Calculated properties

Compound & Symmetry & Method & Aggregate shear-wave velocity V$_{S}$ [km/s] & Debye characteristic temperature from elastic data [K] \\
\hline
monoclinic Ba$_{4}$Cu$_{8}$Se$_{3}$Te$_{5}$ & Pm & MACE-MPA-0 (machine-learned potential) & 1.768 & 201.5 \\
monoclinic ordered La$_{2}$Te$_{2.75}$S$_{0.25}$ & C2 & PET-OMat-S+D3(BJ) (machine-learned potential) & 1.621 & 159.2 \\
orthorhombic AsLa$_{2}$N$_{2}$Ni$_{4}$P & Amm2 & MACE-MPA-0 (machine-learned potential) & 2.678 & 368.6 \\
monoclinic Ag$_{2}$In$_{2}$SeTe$_{3}$ & C2 & r²SCAN & 1.564 & 164.2 \\
tetragonal Hf-Pt-Pb compound HfPt$_{5}$Pb$_{2}$ & I4/mmm & HSE06 & 1.377 & 176.6 \\
triclinic As$_{6}$Ge$_{3}$Li$_{2}$Si & P1 & PET-MAD-S 1.6 (machine-learned potential) & 2.421 & 283.6 \\
orthorhombic vanadium iron carbide V$_{5}$FeC$_{2}$ & Pmn2$_{1}$ & SevenNet-0 (machine-learned potential) & 2.956 & 451.8 \\
orthorhombic manganese copper iron germanide MnCuFeGe$_{3}$ & Imma & PET-OMat-S (machine-learned potential) & 3.050 & 409.7 \\
Ga3SiCP3 & Pm & PET-OMat-S (machine-learned potential) & 3.914 & 495.2 \\
tetragonal Ba$_{4}$NP$_{7}$Ti$_{4}$ & I$\bar{4}$2m & MACE-MPA-0 (machine-learned potential) & 2.059 & 237.5 \\
Tl2HfCl4I2 & C2/m & GGA-PBEsol & 0.947 & 100.5 \\
W4MnCr7Ge2Si2 & Fmm2 & MACE-MPA-0 (machine-learned potential) & 2.754 & 387.8 \\
monoclinic Hf$_{2}$LaO$_{14}$Y$_{3}$Zr$_{2}$ & C2/m & SevenNet-0 (machine-learned potential) & 3.564 & 494.6 \\
orthorhombic ordered TaSi$_{1.5}$Ge$_{0.5}$ & Amm2 & PET-OMat-S (machine-learned potential) & 3.451 & 459.3 \\
MgCd2SSe2 & Cmc21 & GGA-PBEsol & 1.830 & 206.8 \\
monoclinic Fe-Pd-Co-Pt compound FePd$_{4}$Co$_{3}$Pt & Cm & MACE-MPA-0 (machine-learned potential) & 2.633 & 365.0 \\
orthorhombic Mo-W-Pd-Pt compound Mo$_{2}$W$_{2}$PdPt$_{7}$ & Pmm2 & PET-OMat-S (machine-learned potential) & 2.527 & 338.2 \\
tetragonal Fe-Pt-Pd-Ni compound Fe$_{2}$PtPdNi$_{2}$ & P4/mmm & GGA-PBEsol & 2.745 & 395.9 \\
orthorhombic AsCsKMg$_{2}$Sb & Imm2 & PET-MAD-S 1.6 (machine-learned potential) & 2.004 & 207.1 \\
orthorhombic AgBaS$_{2}$ScSe & Cmcm & GGA-PBEsol & 1.810 & 213.5 \\
Ti3Mo2Co & P4/mmm & GGA-PBEsol & 2.268 & 313.9 \\
monoclinic hafnium titanium rhodium silicide HfTi$_{3}$Rh$_{4}$Si$_{4}$ & Pm & PET-OMat-S (machine-learned potential) & 3.225 & 436.0 \\
Tl4NiPtBr8 & I4/mmm & SevenNet-l3i5 (machine-learned potential) & 1.024 & 102.5 \\
orthorhombic hafnium zirconium aluminum arsenide Hf$_{5}$ZrAlAs$_{2}$ & Amm2 & PET-OMat-S (machine-learned potential) & 2.322 & 285.3 \\
tetragonal Cr-Ga-Sn compound Cr$_{12}$Ga$_{2}$Sn & I4/m & GGA-PBEsol & 3.854 & 558.4 \\
orthorhombic ordered Sn$_{1.5}$Si$_{1.5}$N$_{4}$ & Imm2 & SevenNet-l3i5+D3(BJ) (machine-learned potential) & 4.073 & 612.4 \\
monoclinic Fe$_{5}$GeRuSi$_{2}$Ti$_{3}$ & Cm & r²SCAN & 4.507 & 653.5 \\
orthorhombic In$_{2}$N$_{4}$SSeTi$_{8}$ & Imm2 & PET-OMAD-S (machine-learned potential) & 3.821 & 534.3 \\
orthorhombic hafnium iron cobalt nitride Hf$_{6}$FeCo$_{2}$N$_{6}$ & Fmmm & PET-OMat-S (machine-learned potential) & 3.296 & 480.1 \\
OsRu2Pd4 & C2/m & PET-MAD-S 1.6 (machine-learned potential) & 2.652 & 363.9 \\
rhombohedral Cd$_{3}$STe$_{3}$Zn & R3m & Stillinger-Weber (force field) & 2.012 & 215.2 \\
Ca2AlSi & Amm2 & GGA-PBEsol & 3.889 & 436.2 \\